Calculations on the reaction AlCl* + H* → Al* + HCl* on Al-terminated γ-TiAl(110) with harmonic transition-state theory on RPBE//rev-vdW-DF2 yield a log10 of the forward reaction rate per site in s⁻¹ at unit coverages and 200 °C of -14.0, a log10 of the forward reaction rate per site in s⁻¹ at unit coverages and 300 °C of -9.2, a log10 of the forward reaction rate per site in s⁻¹ at unit coverages and 400 °C of -5.8 and a log10 of the backward rate constant in site⁻¹ s⁻¹ at 300 °C and unit coverages of 10.1.
With harmonic transition-state theory on RPBE//rev-vdW-DF2, we obtain for the reaction cyclo[C(CH3)(O)CHCHCHCH]* → (MeCp)* + O* on Rh(211) a log10 of the forward rate constant in s⁻¹ at 200 °C of 7.2, a log10 of the forward rate constant in s⁻¹ at 300 °C of 8.3, a log10 of the forward rate constant in s⁻¹ at 400 °C of 9.0 and a log10 of the backward rate constant in site⁻¹ s⁻¹ at 300 °C and unit coverages of -2.8.
With harmonic transition-state theory on r²SCAN+rVV10//rev-vdW-DF2, we obtain for the dissociation of adsorbed CH3OH into adsorbed CH2OH and H on Mo(110) with 1.7 preadsorbed ethylbenzene molecules per nm² (1.75 nm² cell, PhEt: ethylbenzene) (remark: the same calculation in rev-vdW-DF2 missed its lab check on clean surfaces' barriers; the search may have missed a lower arrangement of the layer) a log10 of the forward rate constant in s⁻¹ at 200 °C of 6.8, a log10 of the forward rate constant in s⁻¹ at 300 °C of 7.7, a log10 of the forward rate constant in s⁻¹ at 400 °C of 8.3 and a log10 of the backward rate constant in site⁻¹ s⁻¹ at 300 °C and unit coverages of 0.8.
With harmonic transition-state theory on RPBE//rev-vdW-DF2, we obtain for the dissociation of adsorbed CH2OH into adsorbed HCHO and H on the Al/Rh-terminated RhAl(110) surface a log10 of the forward rate constant in s⁻¹ at 200 °C of 8.6, a log10 of the forward rate constant in s⁻¹ at 300 °C of 9.3, a log10 of the forward rate constant in s⁻¹ at 400 °C of 9.8 and a log10 of the backward rate constant in site⁻¹ s⁻¹ at 300 °C and unit coverages of 6.6.
Calculations on splitting of Al(CH3)Cl2* into co-products AlCl2* and CH3* on the (0001) face of ruthenium with harmonic transition-state theory on rev-vdW-DF2 (remark: this method missed its lab check on barriers; a bond is so stretched that an adsorbate may be little more than its pieces; no saddle, as the path falls straight to the products) yield a log10 of the forward rate constant in s⁻¹ at 200 °C of 9.5, a log10 of the forward rate constant in s⁻¹ at 300 °C of 9.8 and a log10 of the forward rate constant in s⁻¹ at 400 °C of 10.0.
Calculations on the breakup of surface-bound CH3CH2CH2 into an adsorbed CH3CH2CH fragment and one hydrogen adatom on the scandium/silicon-terminated (010) face of ScSi (c the shortest axis, b the longest) with harmonic transition-state theory on r²SCAN+rVV10//rev-vdW-DF2 (remark: the same calculation in rev-vdW-DF2 missed its lab check on barriers; the program warned about an electronic state) yield a log10 of the forward rate constant in s⁻¹ at 200 °C of -3.8, a log10 of the forward rate constant in s⁻¹ at 300 °C of -0.8, a log10 of the forward rate constant in s⁻¹ at 400 °C of 1.3 and a log10 of the backward rate constant in site⁻¹ s⁻¹ at 300 °C and unit coverages of 5.3.
With harmonic transition-state theory on optB88-vdW//rev-vdW-DF2, we obtain for NH3* + I* → NH2* + HI* on Si-terminated TaSi2(10-12) (remark: the same calculation in rev-vdW-DF2 missed its lab check on barriers; the surface itself rearranges) a log10 of the forward reaction rate per site in s⁻¹ at unit coverages and 200 °C of -2.0, a log10 of the forward reaction rate per site in s⁻¹ at unit coverages and 300 °C of 0.6 and a log10 of the forward reaction rate per site in s⁻¹ at unit coverages and 400 °C of 2.4.
With harmonic transition-state theory on optB88-vdW//rev-vdW-DF2, we obtain for the dissociation of adsorbed SiI2N(CH3)2 into adsorbed N(CH3)2 and SiI2 on the Si-terminated NbSi2(10-12) surface (remark: the same calculation in rev-vdW-DF2 missed its lab check on barriers) a log10 of the forward rate constant in s⁻¹ at 200 °C of 7.8, a log10 of the forward rate constant in s⁻¹ at 300 °C of 8.8 and a log10 of the forward rate constant in s⁻¹ at 400 °C of 9.4.
With harmonic transition-state theory on r²SCAN+rVV10//rev-vdW-DF2, we obtain for the elementary step CO2* + * → CO* + O* on θ-CuAl2(001) with Al termination (remark: the same calculation in rev-vdW-DF2 missed its lab check on barriers; the surface itself rearranges; the saddle is mainly another motion than the bond's breaking) a log10 of the forward rate constant in s⁻¹ at 200 °C of 6.9, a log10 of the forward rate constant in s⁻¹ at 300 °C of 8.0, a log10 of the forward rate constant in s⁻¹ at 400 °C of 8.7, a log10 of the backward rate constant in site⁻¹ s⁻¹ at 300 °C and unit coverages of 2.8 and a log10 of the reactive uptake coefficient per gas-surface collision at T = 300 °C of 0.0.
Calculations on the reaction TiI4* + SiH3* → TiI3* + SiH3I* on Si-terminated C49-TiSi2(021) (axes a < c < b) with harmonic transition-state theory on RPBE//rev-vdW-DF2 (remark: the surface itself rearranges; further bonds break past the saddle) yield a log10 of the forward reaction rate per site in s⁻¹ at unit coverages and 200 °C of -2.9, a log10 of the forward reaction rate per site in s⁻¹ at unit coverages and 300 °C of -0.3, a log10 of the forward reaction rate per site in s⁻¹ at unit coverages and 400 °C of 1.6 and a log10 of the backward rate constant in site⁻¹ s⁻¹ at 300 °C and unit coverages of 5.6.
Calculations on the reaction SiHCl2* → SiCl2* + H* on Mo/Si-terminated tetragonal MoSi2(110) with harmonic transition-state theory on RPBE//rev-vdW-DF2 yield a log10 of the forward rate constant in s⁻¹ at 200 °C of 13.0, a log10 of the forward rate constant in s⁻¹ at 300 °C of 13.1, a log10 of the forward rate constant in s⁻¹ at 400 °C of 13.1 and a log10 of the backward rate constant in site⁻¹ s⁻¹ at 300 °C and unit coverages of 11.0.
Calculations on the dissociation of adsorbed CCHCHCHC into adsorbed CHCHC and CHC on the Al-terminated Al3Ta(110) surface with harmonic transition-state theory on optB88-vdW//rev-vdW-DF2 (remark: the same calculation in rev-vdW-DF2 missed its lab check on barriers) yield a log10 of the forward rate constant in s⁻¹ at 200 °C of -2.4, a log10 of the forward rate constant in s⁻¹ at 300 °C of 0.3, a log10 of the forward rate constant in s⁻¹ at 400 °C of 2.2 and a log10 of the backward rate constant in site⁻¹ s⁻¹ at 300 °C and unit coverages of 3.8.
Calculations on loss of one I atom from adsorbed AlFI3 to the surface, forming AlFI2* and I*, on Al-terminated Al3Ti(110) with harmonic transition-state theory on RPBE//rev-vdW-DF2 yield a log10 of the forward rate constant in s⁻¹ at 200 °C of 6.3, a log10 of the forward rate constant in s⁻¹ at 300 °C of 7.4, a log10 of the forward rate constant in s⁻¹ at 400 °C of 8.2 and a log10 of the backward rate constant in site⁻¹ s⁻¹ at 300 °C and unit coverages of 1.3.
Calculations on cyclo[CH2CH2CH2CH2CH2CH2CH2CH2]_ads → cyclo[CH2CH2CH2CH2CH2CH2CH2CH]_ads + H_ads at the iridium (111) surface with harmonic transition-state theory on r²SCAN+rVV10//rev-vdW-DF2 (remark: the same calculation in rev-vdW-DF2 missed its lab check on barriers) yield a log10 of the forward rate constant in s⁻¹ at 200 °C of 7.6, a log10 of the forward rate constant in s⁻¹ at 300 °C of 8.5, a log10 of the forward rate constant in s⁻¹ at 400 °C of 9.1, a log10 of the backward rate constant in site⁻¹ s⁻¹ at 300 °C and unit coverages of 6.9 and a log10 of the reactive uptake coefficient per gas-surface collision at T = 300 °C of 0.0.
Calculations on the dissociation of adsorbed Ti(NH3)Cl3 into adsorbed Ti(NH2)Cl3 and H on the N/Ti-terminated TiN(100) surface with harmonic transition-state theory on r²SCAN+rVV10//rev-vdW-DF2 (remark: the same calculation in rev-vdW-DF2 missed its lab check on barriers) yield a log10 of the forward rate constant in s⁻¹ at 200 °C of 8.4, a log10 of the forward rate constant in s⁻¹ at 300 °C of 9.0, a log10 of the forward rate constant in s⁻¹ at 400 °C of 9.4 and a log10 of the backward rate constant in site⁻¹ s⁻¹ at 300 °C and unit coverages of 1.0.
With harmonic transition-state theory on optB88-vdW//rev-vdW-DF2, we obtain for the reaction Al(CH3)2Cl2* → Al(CH3)2Cl* + Cl* on Al/Ni-terminated NiAl(110) (remark: the same calculation in rev-vdW-DF2 missed its lab check on barriers) a log10 of the forward rate constant in s⁻¹ at 200 °C of 8.8, a log10 of the forward rate constant in s⁻¹ at 300 °C of 9.4, a log10 of the forward rate constant in s⁻¹ at 400 °C of 9.9 and a log10 of the backward rate constant in site⁻¹ s⁻¹ at 300 °C and unit coverages of 10.1.
With harmonic transition-state theory on rev-vdW-DF2, we obtain for loss of one I atom from adsorbed SiHI3 to the surface, forming SiHI2* and I*, on Si-terminated Mo3Si(110) (remark: this method missed its lab check on barriers; it probably has a faster way to split) a log10 of the forward rate constant in s⁻¹ at 200 °C of 8.6, a log10 of the forward rate constant in s⁻¹ at 300 °C of 9.3, a log10 of the forward rate constant in s⁻¹ at 400 °C of 9.7, a log10 of the backward rate constant in site⁻¹ s⁻¹ at 300 °C and unit coverages of 5.1 and a log10 of the reactive uptake coefficient per gas-surface collision at T = 300 °C of 0.0.
With harmonic transition-state theory on optB88-vdW//rev-vdW-DF2, we obtain for the elementary step CH3NH2* → CH3NH* + H* on the Si-terminated (011) surface of IrSi (axes b < a < c) (remark: the same calculation in rev-vdW-DF2 missed its lab check on barriers) a log10 of the forward rate constant in s⁻¹ at 200 °C of 6.5, a log10 of the forward rate constant in s⁻¹ at 300 °C of 7.7, a log10 of the forward rate constant in s⁻¹ at 400 °C of 8.5, a log10 of the backward rate constant in site⁻¹ s⁻¹ at 300 °C and unit coverages of 6.5 and a log10 of the reactive uptake coefficient per gas-surface collision at T = 300 °C of 0.0.
Calculations on the reaction Ru(acac)2(CO)2* → Ru(CH3C(O)CC(CH3)O)(acac)(CO)2* + H* on Al-terminated RuAl(100) precovered with 1.9 acac per nm² (1.61 nm² cell, acac: acetylacetonate) with harmonic transition-state theory on optB88-vdW//rev-vdW-DF2 (remark: the same calculation in rev-vdW-DF2 missed its lab check on clean surfaces' barriers; the barrier may be too high, as the path starts above the reactants' lowest state; may be too fast, as any rise to the separated fragments isn't counted) yield a log10 of the forward rate constant in s⁻¹ at 200 °C of 2.5, a log10 of the forward rate constant in s⁻¹ at 300 °C of 4.1 and a log10 of the forward rate constant in s⁻¹ at 400 °C of 5.3.
With harmonic transition-state theory on RPBE//rev-vdW-DF2, we obtain for the reaction TaH2(Cp)* → TaH(Cp)* + H* on N-terminated ε-TaN(10-11) (remark: the barrier may be too low, as DFT didn't follow the whole path) a log10 of the forward rate constant in s⁻¹ at 200 °C of 6.8, a log10 of the forward rate constant in s⁻¹ at 300 °C of 8.0, a log10 of the forward rate constant in s⁻¹ at 400 °C of 8.8 and a log10 of the backward rate constant in site⁻¹ s⁻¹ at 300 °C and unit coverages of 7.7.
With harmonic transition-state theory on optB88-vdW//rev-vdW-DF2, we obtain for the reaction NH3* → NH2* + H* on W(110) (remark: the same calculation in rev-vdW-DF2 missed its lab check on barriers) a log10 of the forward rate constant in s⁻¹ at 200 °C of 4.1, a log10 of the forward rate constant in s⁻¹ at 300 °C of 5.5, a log10 of the forward rate constant in s⁻¹ at 400 °C of 6.5, a log10 of the backward rate constant in site⁻¹ s⁻¹ at 300 °C and unit coverages of -1.9 and a log10 of the reactive uptake coefficient per gas-surface collision at T = 300 °C of -0.3.
With harmonic transition-state theory on r²SCAN+rVV10//rev-vdW-DF2, we obtain for loss of one H atom from adsorbed SiH2CH3 to the surface, forming SiHCH3* and H*, on Si-terminated CoSi2(111) (remark: the same calculation in rev-vdW-DF2 missed its lab check on barriers) a log10 of the forward rate constant in s⁻¹ at 200 °C of 12.7, a log10 of the forward rate constant in s⁻¹ at 300 °C of 12.7, a log10 of the forward rate constant in s⁻¹ at 400 °C of 12.6 and a log10 of the backward rate constant in site⁻¹ s⁻¹ at 300 °C and unit coverages of 7.5.
With harmonic transition-state theory on RPBE//rev-vdW-DF2, we obtain for the dissociation of adsorbed IrI3 into adsorbed IrI2 and I on the Al/Ir-terminated IrAl(110) surface a log10 of the forward rate constant in s⁻¹ at 200 °C of 11.7, a log10 of the forward rate constant in s⁻¹ at 300 °C of 11.8, a log10 of the forward rate constant in s⁻¹ at 400 °C of 11.9 and a log10 of the backward rate constant in site⁻¹ s⁻¹ at 300 °C and unit coverages of 7.3.
Calculations on scission of SiCl2I2* into SiClI2* and Cl* on the (100) face of the δ phase of Ni2Si terminated by Ni (axes b < a < c) with harmonic transition-state theory on r²SCAN+rVV10//rev-vdW-DF2 (remark: the same calculation in rev-vdW-DF2 missed its lab check on barriers; the saddle is mainly another motion than the bond's breaking) yield a log10 of the forward rate constant in s⁻¹ at 200 °C of 8.8, a log10 of the forward rate constant in s⁻¹ at 300 °C of 9.5, a log10 of the forward rate constant in s⁻¹ at 400 °C of 10.0 and a log10 of the reactive uptake coefficient per gas-surface collision at T = 300 °C of 0.0.